Simulation summary

CaPtGe2 (Cmcm) by DFT-r2SCAN -> N(EF) including spin-orbit coupling 0.37 per eV per atom
orthorhombic Bi2Ni (Pnma, No. 62) by r2SCAN+rVV10 -> N(EF) including spin-orbit coupling 0.44 per eV per atom
cubic OsRuSiTi (F-43m, No. 216) by DFT-r2SCAN -> N(EF) including spin-orbit coupling 0.003 per eV per atom, E_coh with spin-orbit coupling 6.62 eV atom⁻¹
Cr2Th3N6 (I4/mmm) by DFT-r2SCAN -> N(EF) including spin-orbit coupling 0.24 per eV per atom
monoclinic Au2Ga3La (C2/m, No. 12) by DFT-r2SCAN -> N(EF) including spin-orbit coupling 0.44 per eV per atom
tetragonal Ag3Ba2Bi4Ca (P-4m2, No. 115) by r2SCAN+rVV10 -> N(EF) including spin-orbit coupling 0.15 per eV per atom
hexagonal Al3Ga2PtSc3 (P-62m, No. 189) by DFT-r2SCAN -> N(EF) including spin-orbit coupling 0.24 per eV per atom
monoclinic CrMnNbTe4 (Cm, No. 8) by DFT-r2SCAN -> N(EF) including spin-orbit coupling 0.24 per eV per atom
orthorhombic MoVW6 (Cmmm, No. 65) by DFT-r2SCAN -> N(EF) including spin-orbit coupling 0.38 per eV per atom
hexagonal Pb3Th5 (P63/mcm, No. 193) by DFT-r2SCAN -> N(EF) including spin-orbit coupling 0.65 per eV per atom
tetragonal In2Po4Ra (I422, No. 97) by r2SCAN+rVV10 -> N(EF) including spin-orbit coupling 0.003 per eV per atom
monoclinic NbTa2Ti8 (C2/m, No. 12) by DFT-r2SCAN -> N(EF) including spin-orbit coupling 1.27 per eV per atom, E_coh with spin-orbit coupling 5.24 eV atom⁻¹
HfZr2Ti (I-4m2) by DFT-r2SCAN -> N(EF) including spin-orbit coupling 1.35 per eV per atom, E_coh with spin-orbit coupling 5.36 eV atom⁻¹
rhombohedral Ac2AsBr2 (R-3m, No. 166) by r2SCAN+rVV10 -> N(EF) including spin-orbit coupling 0.31 per eV per atom
Sr2Ag3InSn4 (P-4m2) by DFT-r2SCAN -> N(EF) including spin-orbit coupling 0.24 per eV per atom
tetragonal Ru4Sc3Ta (I4/mmm, No. 139) by DFT-r2SCAN -> N(EF) including spin-orbit coupling 0.43 per eV per atom, E_coh with spin-orbit coupling 6.15 eV atom⁻¹